At the r²SCAN level, the (110) face of Rh4Al [I4/m] (12.6 Å slab) shows a mean distance to the nearest neighbour of 2.570 Å, a distance between the film's outermost nuclei of 11.38 Å and a shortest distance between two atoms of 2.488 Å.
At the GGA-PBEsol level, a (010) slab of NaGaO2 (~7 Å thick, outermost Na replaced by Cu) shows a mean distance to the nearest neighbour of 1.855 Å, a height between the outermost atoms of 6.128 Å and a distance from a replaced site to the nearest atom of the rest of the film of 1.807 Å.
According to GGA-PBEsol, a (001) film of CaRuO3 (about 8 Å thick, with S for the outermost O) has a mean distance to the nearest neighbour of 2.061 Å, a height between the outermost atoms of 8.898 Å and a distance from a replaced site to the nearest atom of the rest of the film of 2.198 Å.
At the r²SCAN level, the (11-20) surface of Ru6Pt [R-3m] (5.4 Å film) shows a mean distance to the nearest neighbour of 2.525 Å, a distance between the film's outermost nuclei of 4.008 Å and a shortest distance between two atoms of 2.465 Å.
At the HSE level, the (001) face of ScSbO4 [P21/c] (5.3 Å slab) shows a mean distance to the nearest neighbour of 1.925 Å, a distance between the film's outermost nuclei of 4.236 Å and a shortest distance between two atoms of 1.880 Å.
At the r²SCAN level, the (10-10) face of ThNF [R-3m] (5.7 Å slab) shows a mean distance to the nearest neighbour of 2.266 Å, a distance between the film's outermost nuclei of 6.893 Å and a shortest distance between two atoms of 2.048 Å.
According to r²SCAN, the (001) face of Ba8Au2P [C2/m] (14.8 Å slab) has a mean distance to the nearest neighbour of 3.152 Å, a distance between the film's outermost nuclei of 11.82 Å and a shortest distance between two atoms of 3.113 Å.
According to r²SCAN, the (010) face of Pd2PtGe2 [Cmc21] (6.8 Å slab) has a mean distance to the nearest neighbour of 2.460 Å, a distance between the film's outermost nuclei of 5.625 Å and a shortest distance between two atoms of 2.426 Å.
At the r²SCAN level, the (0001) face of C40 TaGe2 (6.7 Å slab) shows a mean distance to the nearest neighbour of 2.630 Å, a distance between the film's outermost nuclei of 4.876 Å and a shortest distance between two atoms of 2.570 Å.
According to r²SCAN, the (110) surface of HfTi3Cu2 [P4mm] (4.2 Å film) has a mean distance to the nearest neighbour of 2.483 Å, a distance between the film's outermost nuclei of 2.113 Å and a shortest distance between two atoms of 2.443 Å.
At the r²SCAN level, the (100) face of ordered CdSe0.2Te0.8 [I-4m2] (4.5 Å slab) shows a mean distance to the nearest neighbour of 2.715 Å, a distance between the film's outermost nuclei of 2.996 Å and a shortest distance between two atoms of 2.578 Å.
According to r²SCAN, the (100) face of ScIn2AlN4 [I-4] (4.8 Å slab) has a mean distance to the nearest neighbour of 1.936 Å, a distance between the film's outermost nuclei of 2.836 Å and a shortest distance between two atoms of 1.815 Å.